According to r2SCAN+rVV10, a (110) slab of SnCaP (P4/nmm) (outermost layer SnCaP, subsurface SnCaP) has a surface energy per unit area of 0.60 J/m2.
According to r2SCAN+rVV10, a (0001) slab of Bi2GeS4 (R-3m) (outermost layer S, subsurface Bi) has a surface energy per unit area of 0.14 J/m2.
At the r2SCAN level, a (100) slab of epsilon-SnAg3 (outermost layer SnAg3, subsurface SnAg3) shows a surface energy per unit area of 0.71 J/m2.
At the r2SCAN level, a (02-21) slab of Ti7Ca2O16 (R-3) (outermost layer O, subsurface 3 O and Ti) shows a surface energy per unit area of 1.01 J/m2.
At the r2SCAN level, the (100) surface of CsSb2F7 (C2/c) (ending in half a plane of Cs over F) shows a surface energy per unit area of 0.27 J/m2.
At the r2SCAN level, a (011) slab of RbYSeO3Cl2 (P-1) (outermost layer Cl, subsurface O) shows a surface energy per unit area of 0.26 J/m2.
According to r2SCAN, a (001) slab of Y2B3C2 (Cmmm) (outermost layer half a plane of Y, subsurface B3C2) has a surface energy per unit area of 2.09 J/m2.
At the r2SCAN level, a (100) slab of calcium metasilicate-walstromite (outermost layer O (out of CaO), subsurface O, Ca (out of CaO) and SiO) shows a surface energy per unit area of 0.76 J/m2.
According to r2SCAN, a (100) slab of Fe2Zr2Hf3 (C2/m) (outermost layer half a plane of Hf, subsurface Hf and Zr) has a surface energy per unit area of 1.78 J/m2.
At the r2SCAN+rVV10 level, a (221) slab of Bi5InLa2 (Cmmm) (outermost layer LaBi, subsurface InBi3) shows a surface energy per unit area of 0.57 J/m2.
According to r2SCAN+rVV10, the (011) surface of CuInTeS (I212121) (ending in half a plane of S over Cu) has a surface energy per unit area of 0.58 J/m2.
According to r2SCAN+rVV10, a (100) slab of cadmium polonide (F-43m) (outermost layer half a plane of Cd, subsurface Po) has a surface energy per unit area of 0.34 J/m2.
At the r2SCAN level, a (10-11) slab of ordered MgSe0.5S0.5 (R-3m) (outermost layer half a plane of S, subsurface Mg) shows a surface energy per unit area of 0.75 J/m2.
According to r2SCAN, a (10-10) slab of hexagonal Ir2YBa3O9 (outermost layer half a plane of Ba2Y2, subsurface O) has a surface energy per unit area of 1.29 J/m2.
According to r2SCAN, a (100) slab of AgPdS2O8 (C2/m) (outermost layer O, subsurface O and S) has a surface energy per unit area of 0.33 J/m2.
According to r2SCAN+rVV10, a (10-110) slab of MgCa4Se5 (R-3m) (outermost layer MgCa4Se5, subsurface MgCa4Se5) has a surface energy per unit area of 0.54 J/m2.
According to r2SCAN, a (010) slab of MoTbO4F (P2_1/c) (outermost layer O, subsurface O) has a surface energy per unit area of 0.50 J/m2.
At the r2SCAN level, a (110) slab of copper(II) pyrovanadate (Fdd2) (outermost layer 3 O (out of CuVO4), subsurface CuVO (out of CuVO4) and V) shows a surface energy per unit area of 0.50 J/m2.
At the r2SCAN level, a (010) slab of MnBi4S7 (C2/m) (outermost layer MnBi4S7, subsurface MnBi4S7) shows a surface energy per unit area of 0.44 J/m2.
At the r2SCAN level, a (1-10) slab of Mo5Cu4O17 (P-1) (outermost layer O, subsurface Cu, O and 2 O) shows a surface energy per unit area of 0.41 J/m2.
According to r2SCAN, a (101) slab of Ga2Ca3O6 (I4/mmm) (outermost layer GaO, subsurface O) has a surface energy per unit area of 0.87 J/m2.
At the r2SCAN+rVV10 level, a (110) slab of half-Heusler BiAuCa (outermost layer half a plane of BiAuCa, subsurface BiAuCa) shows a surface energy per unit area of 0.99 J/m2.
At the r2SCAN level, a (100) slab of Ir4LaB4 (P4_2/n) (outermost layer half a plane of La, subsurface Ir) shows a surface energy per unit area of 1.71 J/m2.
At the r2SCAN+rVV10 level, a (0001) slab of ScBa3Te5 (P6_3/mcm) (outermost layer half a plane of ScTe2, subsurface Ba3Te3) shows a surface energy per unit area of 0.64 J/m2.